Calculated properties

| Crystal | Symmetry | Functional | Result |
|---|---|---|---|
| Hg3RuO2F6 | P-3m1, trigonal | r²SCAN+rVV10 shifted to the HSE06 gap | RI at 589 nm (polarization ⊥ c) 1.90; refractive index n_c at 589 nm 1.74 |
| Cd4ZnTe5 | R3m, rhombohedral | r²SCAN shifted to the HSE06 gap + spin-orbit coupling | RI at 589 nm (polarization ⊥ c) 2.97; refractive index n_c at 589 nm 2.99 |
| Ag5I4Cl | R3m, rhombohedral | r²SCAN+rVV10 shifted to the HSE06 gap | RI at 589 nm (polarization ⊥ c) 2.25; refractive index n_c at 589 nm 2.26 |
| CdIn2TiO6 | R3, rhombohedral | r²SCAN shifted to the HSE06 gap | RI at 589 nm (polarization ⊥ c) 2.22; refractive index n_c at 589 nm 2.13 |
| NaPdZr2F11 | C2/m | r²SCAN shifted to the HSE06 gap | refractive index n_c at 589 nm 1.50; refractive index at 589 nm nearly normal to the ac plane 1.53; refractive index at 589 nm nearly parallel to a* 1.53 |
| Rb2FeCrF6 | I4/mmm, tetragonal | r²SCAN+U shifted to the HSE06 gap | RI at 589 nm (polarization ⊥ c) 1.51; refractive index n_c at 589 nm 1.53 |
| TlCd2InCl8 | C2/m, monoclinic | r²SCAN+rVV10 shifted to the HSE06 gap | index of refraction along b at a wavelength of 589 nm 1.90; index of refraction at 589 nm along a principal axis tilted 27° from a 1.92; refractive index (589 nm, 14° from c) 1.96 |
| Fe11O12 | P-1, triclinic | r²SCAN+U shifted to the HSE06 gap | refractive index (589 nm, 16° from c) 2.21; refractive index at 589 nm in a direction 40° from the b axis 2.35; refractive index at 589 nm in a direction 50° from the b axis 2.75 |
| NaAgMn2Br6 | R3, rhombohedral | r²SCAN+U+rVV10 shifted to the HSE06 gap | RI at 589 nm (polarization ⊥ c) 2.01; refractive index n_c at 589 nm 1.99 |
| RbGeBr2F | P21/m, monoclinic | r²SCAN+rVV10 shifted to the HSE06 gap | index of refraction at 589 nm along a principal axis tilted 3° from a 1.62; refractive index approximately perpendicular to (001) at a wavelength of 589 nm 1.88; index of refraction along b at a wavelength of 589 nm 1.90 |
| Li4Ca2ThAs4 | Immm | r²SCAN shifted to the HSE06 gap | refractive index for 589 nm light polarised parallel to the a-axis 3.81; index of refraction along b at a wavelength of 589 nm 3.44; refractive index n_c at 589 nm 3.85 |
| RhP3O9 | P-1, triclinic | r²SCAN shifted to the HSE06 gap | index of refraction along b at a wavelength of 589 nm 1.63; refractive index (589 nm, 20° from c) 1.70; index of refraction at 589 nm along a principal axis tilted 16° from a 1.72 |